DFT results

zinc-blende GaAs, (Sn_Ga + Va_Ga) complex, ground-state configuration in each charge state; DFT-HSE06 (remark: it may have changed its form); transition level above the valence band top at -2% biaxial strain in the (001) plane in the most favourable orientation (-1/-2): 0.465 eV
c-Si, (S_Si + O_i) complex, ground-state configuration in each charge state; DFT-HSE06 (remark: a charge isn't stable at this strain); transition level above the valence band top at -2% biaxial strain in the (001) plane in the most favourable orientation (+1/0): 0.233 eV